| Formula | Space group | Functional | Remark | Mean electron mass [electron masses] |
|---|---|---|---|---|
| CaMgVI6 | No. 149 | rev-vdW-DF2 | doubtful | 2.38 |
| MgLu2HfO6 | No. 148 | PBEsol | - | 0.44 |
| Rb2CaSnO4 | No. 10 | PBEsol | - | 0.31 |
| Cd3HgZn2Se6 | No. 156 | r²SCAN+D3(BJ) | - | 0.08 |
| AgY2AsTe2 | No. 119 | mBEEF | - | 1.29 |
| BaHfPb2O6 | No. 99 | PBEsol | - | 0.21 |
| Sc2YAlO6 | No. 148 | PBEsol | - | 1.75 |
| Ba2AgP | No. 166 | TASK | - | 0.41 |
| CaCdSi2N4 | No. 82 | r²SCAN+D4 | - | 0.34 |
| Cs2BaCl2Br2 | No. 139 | LDA | - | 0.40 |
| HfSi3C4 | No. 38 | PBEsol | - | 0.44 |
| Sr2MgBi2 | No. 36 | r²SCAN+SOC | - | 0.07 |
| Pb3Zn3Se5Te | No. 156 | HSE06 | - | 0.82 |
| LaLuSi2O7 | No. 5 | r2SCAN | - | 0.57 |
| RbPbI3 | No. 140 | LDA | - | 0.18 |
| ordered In0.2Ga0.4Al0.4Sb | No. 8 | r²SCAN+rVV10+SOC | doubtful | 0.14 |